First-principles data

Crystal & Method & Energy relative to the initial configuration [eV] \\
\hline
ZrO2: monoclinic ZrO2 with 1 Cl, 1 Nb and 1 O added, and 1 Zr removed, structure 30669a & PBEsol & -1.03 \\
HfO2: monoclinic HfO2 with 1 Ag, 1 C, 1 O and 1 H added, in charge state +2, structure be9ff1 & PBEsol & -0.02 \\
Si: the Si(001) surface with 1 B, 2 Cl and 1 H added, structure 5a9f61 & r²SCAN & -1.17 \\
configuration 507830 of the (1 Ga + 4 H)/GaN(10−10) system & PBEsol & -1.48 \\
SiO2: α-quartz with 1 O and 1 P added, and 1 Si removed, in charge state +1, structure b6f002 & PBEsol & -2.35 \\
InP: the InP(110) surface with 2 O, 1 Si and 2 H added, structure 507d29 & PBEsol & 0.63 \\
Al2O3: the α-Al2O3(0001) surface with 1 Cl, 1 F and 2 H added, and 1 O removed, structure a8e102 & PBEsol & -1.20 \\
Cu: the Cu(111) surface with 2 Cu and 1 Si added, structure b661ea & r²SCAN & -0.49 \\
MoS2: monolayer MoS2 with 3 H added and 1 S removed, structure 313d01 & PBEsol & -0.85 \\
C: diamond with 4 H added, in charge state −1, structure 6195a1 & PBEsol & -1.67 \\
GaAs: GaAs with 1 B and 2 H added, and 1 Ga removed, in charge state −2, structure 3e314a & PBEsol & -0.26 \\
TiN: the TiN(001) surface with 1 Al and 2 H added, structure add7cd & PBEsol & 1.42 \\
MgO: MgO with 2 B, 1 C and 2 O added, and 2 Mg removed, structure d4c10a & PBEsol & 0.66 \\
Ru: the Ru(0001) surface with 1 C and 1 O added, structure 9d2678 & r²SCAN & -1.48 \\